Computed values

With PET-MAD-S 1.6+D3(BJ) (machine-learned potential), we obtain for LiGaSe2 (space group I-42d) a single-crystal elastic constant C44 of 28.77 GPa, a νH of 0.293, a longitudinal acoustic velocity (polycrystalline average) of 3.906 km s⁻¹, a transverse wave speed cT in a polycrystalline solid of 2.112 km s⁻¹ and a θD from elastic constants of 247.2 K.
Calculations on HfCu2Zn (space group P4/mmm) with r2SCAN meta-GGA yield a single-crystal elastic constant C44 of 73.69 GPa.
With PET-OMat-S (machine-learned potential), we obtain for Ta3Mo4 (space group I4/mmm) a single-crystal elastic constant C44 of 60.23 GPa, a νH of 0.349, a longitudinal acoustic velocity (polycrystalline average) of 5.006 km s⁻¹, a transverse wave speed cT in a polycrystalline solid of 2.408 km s⁻¹ and a θD from elastic constants of 315.4 K.
Calculations on Ta3Au2 (space group I4/mmm) with MACE-MPA-0 (machine-learned potential) yield a single-crystal elastic constant C44 of 82.74 GPa, a νH of 0.358, a longitudinal acoustic velocity (polycrystalline average) of 4.009 km s⁻¹, a transverse wave speed cT in a polycrystalline solid of 1.888 km s⁻¹ and a θD from elastic constants of 242.4 K.
With MACE-MPA-0 (machine-learned potential), we obtain for Sr3Ta2ZrO9 (space group P-3m1) a single-crystal elastic constant C44 of 89.74 GPa, a νH of 0.318, a longitudinal acoustic velocity (polycrystalline average) of 6.100 km s⁻¹, a transverse wave speed cT in a polycrystalline solid of 3.149 km s⁻¹ and a θD from elastic constants of 437.7 K.
With MACE-MPA-0 (machine-learned potential), we obtain for HfAu8 (space group I4/mmm) a single-crystal elastic constant C44 of 31.20 GPa, a νH of 0.421, a longitudinal acoustic velocity (polycrystalline average) of 3.015 km s⁻¹, a transverse wave speed cT in a polycrystalline solid of 1.115 km s⁻¹ and a θD from elastic constants of 143.1 K.
Calculations on ordered HgS0.25Te0.75 (space group P3m1) with PET-OMat-S (machine-learned potential) yield a single-crystal elastic constant C44 of 11.86 GPa, a νH of 0.336, a longitudinal acoustic velocity (polycrystalline average) of 2.688 km s⁻¹, a transverse wave speed cT in a polycrystalline solid of 1.337 km s⁻¹ and a θD from elastic constants of 137.4 K.
With EAM (force field), we obtain for Ti3Co13 (space group P-6m2) a single-crystal elastic constant C44 of 46.71 GPa, a νH of 0.351, a longitudinal acoustic velocity (polycrystalline average) of 5.481 km s⁻¹, a transverse wave speed cT in a polycrystalline solid of 2.625 km s⁻¹ and a θD from elastic constants of 381.3 K.
With MACE-MPA-0 (machine-learned potential), we obtain for Ti2FeIr2CoAl2 (space group P-4m2) a single-crystal elastic constant C44 of 121.0 GPa, a νH of 0.315, a longitudinal acoustic velocity (polycrystalline average) of 5.746 km s⁻¹, a transverse wave speed cT in a polycrystalline solid of 2.985 km s⁻¹ and a θD from elastic constants of 417.2 K.
Calculations on NaCd2InS4 (space group I-42m) with PET-MAD-S 1.6+D3(BJ) (machine-learned potential) yield a single-crystal elastic constant C44 of 18.52 GPa, a νH of 0.397, a longitudinal acoustic velocity (polycrystalline average) of 4.040 km s⁻¹, a transverse wave speed cT in a polycrystalline solid of 1.667 km s⁻¹ and a θD from elastic constants of 190.9 K.
With DFT (PBEsol), we obtain for Sc3Tl (space group Pm-3m) a single-crystal elastic constant C44 of 36.01 GPa, a νH of 0.301, a longitudinal acoustic velocity (polycrystalline average) of 4.106 km s⁻¹, a transverse wave speed cT in a polycrystalline solid of 2.192 km s⁻¹ and a θD from elastic constants of 259.1 K.
Calculations on K2InYI6 (space group R3) with PET-OMAD-S (machine-learned potential) yield a single-crystal elastic constant C44 of 5.89 GPa, a νH of 0.361, a longitudinal acoustic velocity (polycrystalline average) of 2.089 km s⁻¹, a transverse wave speed cT in a polycrystalline solid of 0.973 km s⁻¹ and a θD from elastic constants of 91.98 K.
With PET-OMAD-S (machine-learned potential), we obtain for Sc8AsP3Te4 (space group R-3m) a single-crystal elastic constant C44 of 70.10 GPa, a νH of 0.222, a longitudinal acoustic velocity (polycrystalline average) of 5.634 km s⁻¹, a transverse wave speed cT in a polycrystalline solid of 3.366 km s⁻¹ and a θD from elastic constants of 399.7 K.
Calculations on HgGaSbTe (space group R3m) with SevenNet-l3i5 (machine-learned potential) yield a single-crystal elastic constant C44 of 11.31 GPa, a νH of 0.315, a longitudinal acoustic velocity (polycrystalline average) of 2.748 km s⁻¹, a transverse wave speed cT in a polycrystalline solid of 1.428 km s⁻¹ and a θD from elastic constants of 148.1 K.
With DFT (PBEsol), we obtain for Hg3ZnSTe3 (space group R3m) a single-crystal elastic constant C44 of 13.33 GPa, a νH of 0.353, a longitudinal acoustic velocity (polycrystalline average) of 3.009 km s⁻¹, a transverse wave speed cT in a polycrystalline solid of 1.434 km s⁻¹ and a θD from elastic constants of 153.6 K.
Calculations on HfZrTi2Pd4Cu4Ga4 (space group I-42m) with PET-OMat-S (machine-learned potential) yield a single-crystal elastic constant C44 of 41.56 GPa and a νH of 0.428.
With rVV10, we obtain for ZnNi2Br6 (space group P-31m) (on the lattice of CdNi2Br6) a single-crystal elastic constant C44 of 4.74 GPa, a maximum local spin moment of 1.416 Bohr magnetons and a νH of 0.266.
With PET-OMAD-S (machine-learned potential), we obtain for Au2Zn3Ga3 (space group R32) a single-crystal elastic constant C44 of 33.99 GPa, a νH of 0.348, a longitudinal acoustic velocity (polycrystalline average) of 3.659 km s⁻¹, a transverse wave speed cT in a polycrystalline solid of 1.765 km s⁻¹ and a θD from elastic constants of 235.9 K.
With PET-MAD-S 1.6 (machine-learned potential), we obtain for Sr5PbS6 (space group P-31m) a single-crystal elastic constant C44 of 33.22 GPa, a νH of 0.250, a longitudinal acoustic velocity (polycrystalline average) of 4.699 km s⁻¹, a transverse wave speed cT in a polycrystalline solid of 2.714 km s⁻¹ and a θD from elastic constants of 296.6 K.
With PET-OMat-S (machine-learned potential), we obtain for TiNi6Ge6 (space group P6/mmm) a single-crystal elastic constant C44 of 63.06 GPa, a νH of 0.324, a longitudinal acoustic velocity (polycrystalline average) of 5.223 km s⁻¹, a transverse wave speed cT in a polycrystalline solid of 2.663 km s⁻¹ and a θD from elastic constants of 374.7 K.
Calculations on CsLuTe2 (space group P63/mmc) with MACE-MPA-0 (machine-learned potential) yield a single-crystal elastic constant C44 of 13.15 GPa, a νH of 0.260, a longitudinal acoustic velocity (polycrystalline average) of 2.587 km s⁻¹, a transverse wave speed cT in a polycrystalline solid of 1.472 km s⁻¹ and a θD from elastic constants of 143.7 K.
With DFT (PBEsol), we obtain for B3Al5As3Sb5 (space group R3m) a single-crystal elastic constant C44 of 31.89 GPa, a νH of 0.279, a Vickers hardness (empirical model) of 5.336 GPa, a longitudinal acoustic velocity (polycrystalline average) of 5.010 km s⁻¹, a transverse wave speed cT in a polycrystalline solid of 2.776 km s⁻¹ and a θD from elastic constants of 325.4 K.
With MACE-MPA-0 (machine-learned potential), we obtain for CuInGe2O6 (space group R3) a single-crystal elastic constant C44 of 36.93 GPa, a νH of 0.315, a longitudinal acoustic velocity (polycrystalline average) of 5.811 km s⁻¹, a transverse wave speed cT in a polycrystalline solid of 3.019 km s⁻¹ and a θD from elastic constants of 449.4 K.
With MACE-MPA-0 (machine-learned potential), we obtain for BeCd3S2Te2 (space group R3m) a single-crystal elastic constant C44 of 13.11 GPa, a νH of 0.347, a longitudinal acoustic velocity (polycrystalline average) of 3.704 km s⁻¹, a transverse wave speed cT in a polycrystalline solid of 1.791 km s⁻¹ and a θD from elastic constants of 198.0 K.
Calculations on RbZnP (space group P-6m2) with PET-MAD-S 1.6 (machine-learned potential) yield a single-crystal elastic constant C44 of 17.56 GPa, a νH of 0.215, a longitudinal acoustic velocity (polycrystalline average) of 4.532 km s⁻¹, a transverse wave speed cT in a polycrystalline solid of 2.732 km s⁻¹ and a θD from elastic constants of 304.1 K.
Calculations on MoRuSi (space group P-6m2) with MACE-MPA-0 (machine-learned potential) yield a single-crystal elastic constant C44 of 50.45 GPa, a νH of 0.395, a longitudinal acoustic velocity (polycrystalline average) of 6.910 km s⁻¹, a transverse wave speed cT in a polycrystalline solid of 2.884 km s⁻¹ and a θD from elastic constants of 403.5 K.
With PET-OMAD-S (machine-learned potential), we obtain for Sr8AgN4 (space group R-3m) a single-crystal elastic constant C44 of 6.33 GPa, a νH of 0.281, a longitudinal acoustic velocity (polycrystalline average) of 3.230 km s⁻¹, a transverse wave speed cT in a polycrystalline solid of 1.782 km s⁻¹ and a θD from elastic constants of 193.7 K.
Calculations on Mg3Zn3Se5Te (space group P3m1) with SevenNet-0 (machine-learned potential) yield a single-crystal elastic constant C44 of 14.98 GPa, a νH of 0.337, a longitudinal acoustic velocity (polycrystalline average) of 4.110 km s⁻¹, a transverse wave speed cT in a polycrystalline solid of 2.039 km s⁻¹ and a θD from elastic constants of 229.0 K.
With MACE-MPA-0 (machine-learned potential), we obtain for FeCo5Al2 (space group I4/mmm) a single-crystal elastic constant C44 of 135.4 GPa, a νH of 0.288, a longitudinal acoustic velocity (polycrystalline average) of 6.582 km s⁻¹, a transverse wave speed cT in a polycrystalline solid of 3.592 km s⁻¹ and a θD from elastic constants of 526.8 K.
With DFT (PBEsol), we obtain for Rb3TaSeTe3 (space group R3m) a single-crystal elastic constant C44 of 5.27 GPa.
Calculations on CrAs2 (space group P-6m2) with vdW-DF yield a single-crystal elastic constant C44 of 40.65 GPa, a νH of 0.277, a longitudinal acoustic velocity (polycrystalline average) of 4.649 km s⁻¹, a transverse wave speed cT in a polycrystalline solid of 2.582 km s⁻¹ and a θD from elastic constants of 321.4 K.
With DFT (PBEsol), we obtain for MnNiSe2O8 (space group P-3m1) (remark: not the ground state) a single-crystal elastic constant C44 of 18.45 GPa, a maximum local spin moment of 4.389 Bohr magnetons, a νH of 0.359, a longitudinal acoustic velocity (polycrystalline average) of 5.557 km s⁻¹, a transverse wave speed cT in a polycrystalline solid of 2.603 km s⁻¹ and a θD from elastic constants of 374.9 K.